Computed values

| crystal | case | functional | remark | result |
|---|---|---|---|---|
| α-cristobalite SiO2(101) at a hydroxyl coverage of 4.9 nm⁻² (one OH per silanol Si) | reaction O-Sn(OMe)3* + NH3 → O-Sn(NH2)(OMe)2* + MeOH (co-reactant's ligand exchange; following O-H* + Sn(OMe)4 → O-Sn(OMe)3* + MeOH; the grafted Sn is bonded to one O and one OH of the surface), 1.63 nm² surface cell | HSE06-D3(BJ)//r2SCAN+rVV10 | - | computed gap of the thin slab with its surface states (before the step) 5.06 eV; highest occupied level of the slab (before the step, relative to vacuum) -7.56 eV; lowest unoccupied level of the slab (before the step, relative to vacuum) -2.49 eV; computed gap of the thin slab with its surface states (at the transition state) 5.52 eV; computed gap of the thin slab with its surface states (after the step, with any gaseous product gone) 5.66 eV; highest occupied level of the slab (after the step, with any gaseous product gone, relative to vacuum) -7.76 eV |
| Ge(100)-(2×1), with one F on each dimer atom | etch step (*Ge)2GeF2 + H(g) → (*Ge)GeHF2 + *Ge• (H• breaking the Ge-Ge back bond; once the site has reacted with 1 F2), 1.28 nm² cell | HSE06-D3(BJ)//r2SCAN+rVV10 | its k-points omit Γ, so the gap may be too wide | computed gap of the thin slab with its surface states (before the step) 1.75 eV; highest occupied level of the slab (before the step, relative to vacuum) -7.62 eV; lowest unoccupied level of the slab (before the step, relative to vacuum) -5.87 eV; computed gap of the thin slab with its surface states (with the products adsorbed) 0.91 eV |
| a-Si3N4 (NH2 areal density = 4.3 nm⁻², NH areal density = 4.3 nm⁻²) | etch step (*N)2(*NH)SiF + HF(g) → (*N)(*NH)SiF2 + *NH (HF breaking the Si-N back bond (to *N), with a neighbouring group of the surface as the proton's relay), reacting Si: initial d(Si-F) = 1.61 Å, d(Si-N) = 1.70, 1.78, 1.82 Å, 1.82 Å bond broken, 1.16 nm² supercell | r2SCAN+rVV10 | its edge-sharing tetrahedra may be unusually reactive; one patch of a glass that a learned potential made; one site of one small amorphous model; the surface is metastable, as it has a lower form | computed gap of the thin slab with its surface states (with the products adsorbed) 4.10 eV |
| H-terminated 4H-SiC(11-20) | neutral O atom on C's site, 1.07 nm² surface cell | r2SCAN+rVV10 | includes a rearrangement of the surface; its k-points omit Γ, so the gap may be too wide | computed gap of the thin slab with its surface states (with O in the fourth atomic layer) 1.91 eV |
| Si(100)-(2×1), with one NH2 and one H on each dimer, and every NH2 on the same side of the row | reaction N-H* + SiH2(NEt2)2 → N-SiH2(NEt2)* + HNEt2 (first ligand exchange), 1.18 nm² cell | HSE06-D3(BJ)//r2SCAN+rVV10 | crowded by its periodic images; its k-points omit Γ, so the gap may be too wide | computed gap of the thin slab with its surface states (at the transition state) 1.83 eV |
| bare Cu2O(111) | reaction WF6 → WF5* + F* (dissociative adsorption), 1.24 nm² surface cell | HSE06-D3(BJ)//r2SCAN+rVV10 | other bonds change too | computed gap of the thin slab with its surface states (at the transition state) 1.50 eV; computed gap of the thin slab with its surface states (with the products adsorbed) 1.17 eV |
| hydroxylated monoclinic ZrO2(-111) surface bearing 4.5 bridging OH per nm² | reaction O-H* + MgCp2 → O-Mg(C5H5)* + CpH (first ligand exchange), 1.33 nm² surface cell | HSE06-D3(BJ)//r2SCAN+rVV10 | - | computed gap of the thin slab with its surface states (before the step) 5.54 eV; highest occupied level of the slab (before the step, relative to vacuum) -7.23 eV; lowest unoccupied level of the slab (before the step, relative to vacuum) -1.68 eV; computed gap of the thin slab with its surface states (at the transition state) 3.82 eV |
| clean GaAs(110) surface | etch step CH3F(g) → CH3 (on 1 As) + F (on 1 Ga) (CH3F breaking its C-F bond), 1.35 nm² supercell | r2SCAN+rVV10 | its k-points omit Γ, so the gap may be too wide | computed gap of the thin slab with its surface states (before the step) 1.69 eV; computed gap of the thin slab with its surface states (at the transition state) 1.69 eV; computed gap of the thin slab with its surface states (with the products adsorbed) 1.66 eV |